Crystal; Symmetry; Functional; Mean plasma energy ħω_p [eV]
Sc13Ni4Ga3; P42/nmc; r2SCAN, from the Fermi surface; 0.88
Hg2AsF6; I4/mmm, #139; r2SCAN+rVV10, from the Fermi surface; 2.20
Li7CN2; P4/mmm, #123; r2SCAN, from the Fermi surface; 2.51
KBa2SrTi2Ta2O12; P-4m2, #115; r2SCAN, from the Fermi surface; 2.51
Li3Sn3S8; R-3m, #166; r2SCAN+rVV10, from the Fermi surface; 1.02
Tm11S14; P-1, #2; r2SCAN, from the Fermi surface; 3.39
K3BaHf2W2O12; P-4m2; r2SCAN+rVV10, from the Fermi surface; 2.70
TaBeB; I-4m2, #119; r2SCAN, from the Fermi surface; 2.78
Sc7Ti4N12; P-1, #2; r2SCAN, from the Fermi surface; 2.43
1T''-NbTe2; -; r2SCAN+rVV10, from the Fermi surface; 2.07
MoNCl; Pmmn, #59; r2SCAN, from the Fermi surface; 3.74
Hf2Au3; I4/mmm, #139; r2SCAN+rVV10, from the Fermi surface; 3.38